DFT results

Formula; Method; Remark; Nearest-neighbor Mg distance at the lowest-energy site [angstrom]; Adatom height at the lowest-energy site, relative to the outermost atom of the clean surface [angstrom]; Absolute Hirshfeld spin moment of the adatom at its most stable site [Bohr magnetons]
W/Mg(0001) (single adatom); r2SCAN+rVV10; the adatom is metastable, as it's lower once it enters or rearranges the surface; 2.74; 1.84; 4.22